Computed values

| Compound | Symmetry | Functional | Remark | Formation energy [eV/atom] |
|---|---|---|---|---|
| hexagonal BaHfAs2 | No. 194 | PET-OMat-S (machine-learned potential) | - | -1.04 |
| orthorhombic Sn3Ge2 | No. 44 | PET-OMAD-S (machine-learned potential) | - | 0.04 |
| tetragonal silver aluminium diselenide | No. 84 | vdW-DF3-opt2 | doubtful: it includes the strain energy of another functional's geometry | -0.52 |
| trigonal Ni7PdSe8 | No. 164 | SevenNet-l3i5 (machine-learned potential) | - | -0.23 |
| monoclinic CdZn4Te5 | No. 8 | GGA-PBEsol | - | -0.39 |
| triclinic CuAgHPS4 | No. 1 | optB88-vdW | doubtful: it includes the strain energy of another functional's geometry | -0.29 |
| monoclinic Ag2SiTe3 | No. 14 | GGA-PBEsol | - | -0.02 |
| CaTaIr | P4/nmm | r2SCAN-L | doubtful: it includes the strain energy of another functional's geometry | -0.48 |
| orthorhombic PdPt3Ge2 | No. 26 | SevenNet-0 (machine-learned potential) | doubtful: it relaxed to a cell whose proportions differ from the given one's by over 8% | -0.46 |
| SnPt2Se6 | P-31m | rev-vdW-DF2 | - | -0.37 |
| orthorhombic Ti3Ir2NiInAl2 | No. 38 | GGA-PBEsol | - | -0.70 |
| cubic MgRuCoGe | No. 216 | GGA-PBEsol | - | -0.17 |
| monoclinic Mg5HfAu6 | No. 12 | GGA-PBEsol | - | -0.58 |
| monoclinic LaCN2Cl | No. 11 | GGA-PBEsol | - | -1.33 |
| Co4CuSe8 | F-43m | r2SCAN+rVV10 | doubtful: it includes the strain energy of another functional's geometry | -0.34 |
| monoclinic Sr2Mg2ZnCu3Si4 | No. 8 | HSE06 | - | -0.25 |